Simulation summary

According to the mean of r2SCAN and BEEF-vdW, atomic oxygen on a +2% strained Pd(111) surface has an E<sub>ads</sub>(O) at 1/4 ML of -1.49 eV, an oxygen adsorption energy for the coverage step from 1/4 to 1/2 ML of -0.794 eV, an adsorption energy of oxygen on increasing the coverage from 1/2 to 1 ML of 0.379 eV, a change in work function at a coverage of 1/4 monolayer of 0.56 eV, a perpendicular O vibrational frequency at 1/4 ML of 429 1/cm and an energy change on swapping the surface and subsurface layers under oxygen of 0.00 eV per atom.
According to BEEF-vdW (Quantum ESPRESSO), the +1%-strained Rh(1 ML)/Cu(111) surface with adsorbed oxygen has an E<sub>ads</sub>(O) at 1/4 ML of -1.99 eV, an oxygen adsorption energy for the coverage step from 1/4 to 1/2 ML of -0.996 eV, an adsorption energy of oxygen on increasing the coverage from 1/2 to 1 ML of 0.0409 eV, a change in work function at a coverage of 1/4 monolayer of 0.42 eV and a perpendicular O vibrational frequency at 1/4 ML of 544 1/cm.
At the r2SCAN (our DFT code, four layers) level, atomic oxygen on a +0.7% strained Sc(0001) surface shows an E<sub>ads</sub>(O) at 1/4 ML of -6.87 eV and a perpendicular O vibrational frequency at 1/4 ML of 277 1/cm.
At the BEEF-vdW (VASP, free layers: 2, k points: 12, layers: 4) level, O adsorbed on a Ni/Zn/Ni(111) sandwich structure strained by +4% shows an E<sub>ads</sub>(O) at 1/4 ML of -2.23 eV, an oxygen adsorption energy for the coverage step from 1/4 to 1/2 ML of -1.52 eV, an adsorption energy of oxygen on increasing the coverage from 1/2 to 1 ML of 0.0285 eV, a change in work function at a coverage of 1/4 monolayer of 0.61 eV and a perpendicular O vibrational frequency at 1/4 ML of 444 1/cm.
According to PET-MAD (a learned potential), oxygen on Ir(111) at +2% strain has an E<sub>ads</sub>(O) at 1/4 ML of -2.89 eV, an oxygen adsorption energy for the coverage step from 1/4 to 1/2 ML of -2.26 eV, an adsorption energy of oxygen on increasing the coverage from 1/2 to 1 ML of -0.982 eV and a perpendicular O vibrational frequency at 1/4 ML of 449 1/cm.
At the BEEF-vdW (Quantum ESPRESSO) level, the -2%-strained Ni(1 ML)/Cu(111) surface with adsorbed oxygen shows an E<sub>ads</sub>(O) at 1/4 ML of -2.42 eV, an oxygen adsorption energy for the coverage step from 1/4 to 1/2 ML of -1.43 eV, an adsorption energy of oxygen on increasing the coverage from 1/2 to 1 ML of 0.181 eV, a change in work function at a coverage of 1/4 monolayer of 0.57 eV and a perpendicular O vibrational frequency at 1/4 ML of 489 1/cm.
According to the mean of r2SCAN and BEEF-vdW, O adsorbed on monolayer Re on Os(0001) has an E<sub>ads</sub>(O) at 1/4 ML of -3.45 eV, an oxygen adsorption energy for the coverage step from 1/4 to 1/2 ML of -3.32 eV, an adsorption energy of oxygen on increasing the coverage from 1/2 to 1 ML of -3.02 eV, a change in work function at a coverage of 1/4 monolayer of -0.02 eV, a perpendicular O vibrational frequency at 1/4 ML of 537 1/cm and an energy change on swapping the surface and subsurface layers under oxygen of 0.27 eV per atom.
According to PET-MAD (a learned potential), O on Pt/Pt/Ag(111) (ε = +4%) has an E<sub>ads</sub>(O) at 1/4 ML of -2.83 eV, an oxygen adsorption energy for the coverage step from 1/4 to 1/2 ML of -2.39 eV, an adsorption energy of oxygen on increasing the coverage from 1/2 to 1 ML of -1.52 eV and a perpendicular O vibrational frequency at 1/4 ML of 349 1/cm.
According to PET-MAD (a learned potential), oxygen adsorbed on Zn(0001) has an E<sub>ads</sub>(O) at 1/4 ML of -2.69 eV, an oxygen adsorption energy for the coverage step from 1/4 to 1/2 ML of -2.00 eV, an adsorption energy of oxygen on increasing the coverage from 1/2 to 1 ML of 0.751 eV and a perpendicular O vibrational frequency at 1/4 ML of 412 1/cm.
According to the mean of r2SCAN and BEEF-vdW, oxygen on a monolayer of Ir on Pd(111) has an E<sub>ads</sub>(O) at 1/4 ML of -2.20 eV, an oxygen adsorption energy for the coverage step from 1/4 to 1/2 ML of -1.70 eV, an adsorption energy of oxygen on increasing the coverage from 1/2 to 1 ML of -0.77 eV, a change in work function at a coverage of 1/4 monolayer of 0.14 eV, a perpendicular O vibrational frequency at 1/4 ML of 442 1/cm and an energy change on swapping the surface and subsurface layers under oxygen of 0.13 eV per atom.
According to r2SCAN (VASP, four layers), O on Ir/Ir/Pt(111) (ε = +0.6%) has an E<sub>ads</sub>(O) at 1/4 ML of -1.96 eV and a change in work function at a coverage of 1/4 monolayer of 0.04 eV.
At the the mean of r2SCAN and BEEF-vdW level, oxygen on Nb(110) at -2% strain shows an E<sub>ads</sub>(O) at 1/4 ML of -4.65 eV, an oxygen adsorption energy for the coverage step from 1/4 to 1/2 ML of -4.45 eV, a change in work function at a coverage of 1/4 monolayer of -0.02 eV, a perpendicular O vibrational frequency at 1/4 ML of 473 1/cm and an energy change on swapping the surface and subsurface layers under oxygen of 0.00 eV per atom.